Crystal & Case & Theory & Remark & log10 of the gas-surface reaction rate per available site (s⁻¹) at a reactant partial pressure of 1 Torr and 300 °C & log10 of the gas-surface reaction rate per available site (s⁻¹) at a reactant partial pressure of 1 Torr and 400 °C & log10 of the first-order rate constant in s⁻¹ for barrier crossing from the adsorbed state at 100 °C & log10 of the first-order rate constant in s⁻¹ for barrier crossing from the adsorbed state at 200 °C & log10 of the first-order rate constant in s⁻¹ for barrier crossing from the adsorbed state at 300 °C & log10 of the first-order rate constant in s⁻¹ for barrier crossing from the adsorbed state at 400 °C \\
\hline
(101) surface of α-cristobalite SiO$_2$ with 4.9 Q³ silanols per nm² & reaction O-Y(C5H5)2* + H2O → O-Y(C5H5)(OH)* + CpH (co-reactant's ligand exchange; following O-H* + YCp3 → O-Y(C5H5)2* + CpH; the grafted Y is bonded to one O and one OH of the surface), 1.63 nm² cell & transition-state theory on HSE06-D3(BJ)//r²SCAN+rVV10 & r2SCAN+rVV10 missed its lab check on barriers; the products lie above the transition state & 2.0 & 2.0 & -1.4 & 1.3 & 3.0 & 4.2 \\